Calculations on Pb2 S1 Se2 Sn1 (Immm, no. 71) with PET-OMat-S (machine-learned potential) yield a volume of 28.4 Å³ per atom.
With SevenNet-0 (machine-learned potential), we obtain for ordered Sn0.6Si0.4 (Cm, no. 8) (-3% biaxial strain parallel to (001)) a volume of 28.4 Å³ per atom.
With SevenNet-0 (machine-learned potential), we obtain for Nb1 O8 Ti1 V2 (Cmm2, no. 35) a volume of 11.1 Å³ per atom.
With PBE, we obtain for La2YTi3O9 (P4/mmm) a volume of 12.1 Å³ per atom.